ytterbium monotelluride (YbTe) in Fm3̄m, No. 225 by r2SCAN, from the elastic constants → vL (polycrystal) 3.22 km s⁻¹, vt (polycrystal) 1.96 km s⁻¹, θD from the elastic constants Cij 202 K